Computed values

compound	space group	theory	states at the Fermi level per eV per atom of its element (Sr 4d)	states at the Fermi level per eV per atom of its element (Bi 6s)	states at the Fermi level per eV per atom of its element (Bi 6p)	states at the Fermi level per eV per atom of its element (As 4s)	states at the Fermi level per eV per atom of its element (As 4p)
Sr4BiAs2	I-42d	r2SCAN+rVV10	0.32	0.007	1.86	0.008	1.19